| Crystal | Symmetry | Functional | Absorption cross section per particle volume (C_abs/V) for a small sphere immersed in water, 400 to 700 nm [μm²/μm³] | Absorption cross section per particle volume (C_abs/V) for a small sphere immersed in water, 700 to 1350 nm [μm²/μm³] |
|---|---|---|---|---|
| Ba3Au2 | R-3c | r2SCAN | 58 | 6.9 |
| YTaSn | P4/nmm | r2SCAN | 14 | 4.8 |
| Pd5AuGe | P4/mmm | r2SCAN | 19 | 5.1 |
| Y2ScPd5Al2 | P4/mbm | r2SCAN | 28 | 6.6 |